With HSE06, we obtain for LaYPt4Ni6 [Immm] (remark: doubtful: this method may have relaxed the cell to another structure than the given one) an energy of mixing from YPt2Ni3 and LaPt2Ni3 in the P6/mmm structure of 2.340 meV/atom.